Simulation summary

La₂Ni₂I (space group P6̄m2, hexagonal) was studied in PET-OMat-S (machine-learned potential), where its ΔE_f equals -0.76 eV per atom.